Simulation summary

SiO2 on 4H-SiC(1-100), C atom (bonded to 1 O at 1.53 Å and 3 Si at 1.89 to 1.92 Å; 2.2 Å from the defect's centre; 1.1 Å into the 4H-SiC from the interface) at interstitial H (charge +1; 0.5 Å into the amorphous SiO2 from the interface) in a stack by hybrid DFT (HSE06) (remark: one small model of the interface) → ground-state IAO charge of C -0.60 e